Crystal & Functional & Result \\
\hline
Mo2C(111) with a HfN(100) overlayer & r2SCAN+rVV10 & work of separation per unit area 3.51 J m-2; d_min (film–substrate) 2.12 Å; ΔΦ (HfN relative to Mo2C) -1.93 eV \\
WSe2(0001) with a CsPbCl3(100) overlayer & r2SCAN+rVV10 & work of separation per unit area 0.291 J m-2; d_min (film–substrate) 3.47 Å; dipole potential step across the interface 0.136 eV \\